Crystal	Symmetry	Case	Functional	Remark	Result
monoclinic Al5As3InP3	Cm	-	DFT-LDA	doubtful: it includes the strain energy of another functional's geometry	formation energy -0.49 eV/atom
orthorhombic CHfSiTi	Pmc21	P on the C site, 1 in 8	optB88-vdW	doubtful: it includes the strain energy of another functional's geometry	substitution energy -1.02 eV
monoclinic GeMgO3	C2/m	(100) facet, 21.3 Å film	MACE-MPA-0+D3(BJ) (machine-learned potential)	-	surface energy 1.12 J/m2
monoclinic ordered Sb2Se0.5Te2.5	P2/m	As on the Se site, 1 in 4	r2SCAN+D3(BJ)	doubtful	substitution energy 0.92 eV